{"compound": "HfO2", "space_group": "Pca21", "system": "vacancy of Hf next to interstitial H", "method": "HSE", "remark": "v_Hf(-4) may not be converged; v_Hf can rearrange into a lower defect", "binding energy (positive if they attract) (Fermi level at mid-gap) [eV]": 2.46}